According to r2SCAN, a P$_\text{Ga}$ center in β-Ga$_{2}$O$_{3}$ in #12 (4i Wyckoff site, 4 O neighbours, mean distance 1.85 Å) has a Bader charge of the P atom (defect charge +2) of 3.88 e. At the HSE06 level, In adsorbed on free-standing single-layer 2H-WSe$_{2}$ (remark: not checked against measurements) shows a binding energy of the free neutral atom to the sheet (positive if bound) of 0.55 eV. At the r2SCAN level, a Ga atom (neighbours O at 1.85, 1.93, 2.02 and 2.03 Å; H at 1.61 Å; nearest metal Ga at 2.72 Å; 1.61 Å from the defect) at an O vacancy holding one H (charge +1; as H on metal; the missing O was bonded to 3 Ga; nearest metals Ga at 1.9 Å, Ga at 2.4 Å, Ga at 2.6 Å, Ga at 3.0 Å and Zn at 3.3 Å) in gallium zinc oxide (amorphous, 2 Ga per 1 Zn) (remark: such values missed their lab check; a learned potential made the glass; includes a lasting rearrangement of the glass; the sign means little, as η is near 1) shows a quadrupole coupling C_Q of ⁷¹Ga of 14.2 MHz and a field-gradient asymmetry η of 0.94. According to rev-vdW-DF2, BHCl adsorbed on W(110) has a net Bader charge on the adsorbate of -0.73 e, a work function change on adsorption (one adsorbate per 1.14 nm²) of -0.10 eV and a highest harmonic wavenumber of the adsorbate of 1912 cm-1.